Simulation summary

HSE06 ΔSCF on r2SCAN geometries predicts that an O atom (neighbours Ga at 1.85 Å (which has 4 O), Zn at 2.00 Å (4 O), In at 2.06 Å (4 O); 2.88 Å from the defect) at interstitial H (charge -1; as H on metal; nearest metals Zn at 1.7 Å, In at 1.9 Å, Ga at 3.1 Å, Ga at 3.4 Å and Zn at 3.4 Å) in underdense amorphous InGaZnO4 of density 5.53 g/cm³ (remark: not checked against measurements; a learned potential made the glass; usually not the lowest form at this charge; without the cell's charged background, about 0.2 eV higher per unit of positive charge) has a XPS chemical shift ΔE_b of the O 1s level relative to its mean in the defect-free film of -0.53 eV.